Computed values

* MgO4Se (I-4): MACE-MPA-0+D3(BJ) (machine-learned potential) single-crystal elastic constant C44 1.30 GPa, polycrystalline Poisson's ratio ν (Hill average) 0.343, speed of sound (longitudinal, polycrystalline) 2.394 km/s, transverse acoustic velocity v_T in polycrystalline form 1.171 km/s, elastic Debye temperature θ_D 149.3 K
* MoN4Ti2V (P-6m2): PET-OMAD-S (machine-learned potential) single-crystal elastic constant C44 182.9 GPa, polycrystalline Poisson's ratio ν (Hill average) 0.232, speed of sound (longitudinal, polycrystalline) 9.088 km/s, transverse acoustic velocity v_T in polycrystalline form 5.371 km/s, elastic Debye temperature θ_D 843.1 K
* AgCl3Mg (P-31m): PET-MAD-S 1.6 (machine-learned potential) single-crystal elastic constant C44 0.66 GPa, polycrystalline Poisson's ratio ν (Hill average) 0.373
* Co5MnNi2 (I4/mmm): MACE-MPA-0 (machine-learned potential) single-crystal elastic constant C44 135.6 GPa, polycrystalline Poisson's ratio ν (Hill average) 0.270, speed of sound (longitudinal, polycrystalline) 6.079 km/s, transverse acoustic velocity v_T in polycrystalline form 3.414 km/s, elastic Debye temperature θ_D 506.5 K
* CdP2 (I4122): PET-OMAD-S (machine-learned potential) single-crystal elastic constant C44 41.52 GPa, highest zone-center phonon frequency of the computed cell 447.1 cm⁻¹, polycrystalline Poisson's ratio ν (Hill average) 0.277
* ordered Zr0.5Hf0.5O2 (I41/a): r²SCAN single-crystal elastic constant C44 24.55 GPa, highest zone-center phonon frequency of the computed cell 718.7 cm⁻¹, polycrystalline Poisson's ratio ν (Hill average) 0.344
* Cd3Cu (P4/mmm): PET-OMAD-S (machine-learned potential) single-crystal elastic constant C44 19.12 GPa, polycrystalline Poisson's ratio ν (Hill average) 0.352, speed of sound (longitudinal, polycrystalline) 3.394 km/s, transverse acoustic velocity v_T in polycrystalline form 1.620 km/s, elastic Debye temperature θ_D 207.3 K
* BaIrO6Rh (P312): SevenNet-0 (machine-learned potential) single-crystal elastic constant C44 26.43 GPa, polycrystalline Poisson's ratio ν (Hill average) 0.380, speed of sound (longitudinal, polycrystalline) 4.228 km/s, transverse acoustic velocity v_T in polycrystalline form 1.862 km/s, elastic Debye temperature θ_D 250.9 K
* Au2CaMgSn (I-4m2): SevenNet-0 (machine-learned potential) single-crystal elastic constant C44 8.96 GPa, polycrystalline Poisson's ratio ν (Hill average) 0.423
* AlB4N5 (I-4m2): PET-OMAD-S (machine-learned potential) single-crystal elastic constant C44 233.2 GPa, polycrystalline Poisson's ratio ν (Hill average) 0.203, empirical-model Hv 35.36 GPa, speed of sound (longitudinal, polycrystalline) 13.42 km/s, transverse acoustic velocity v_T in polycrystalline form 8.194 km/s, elastic Debye temperature θ_D 1431 K
* NiSnZr4 (I422): MACE-MPA-0 (machine-learned potential) single-crystal elastic constant C44 37.10 GPa, polycrystalline Poisson's ratio ν (Hill average) 0.350, speed of sound (longitudinal, polycrystalline) 4.671 km/s, transverse acoustic velocity v_T in polycrystalline form 2.244 km/s, elastic Debye temperature θ_D 272.9 K
* B4BiP2Sb (P-4m2): GGA-PBEsol single-crystal elastic constant C44 112.7 GPa, polycrystalline Poisson's ratio ν (Hill average) 0.186, speed of sound (longitudinal, polycrystalline) 6.516 km/s, transverse acoustic velocity v_T in polycrystalline form 4.047 km/s, elastic Debye temperature θ_D 540.0 K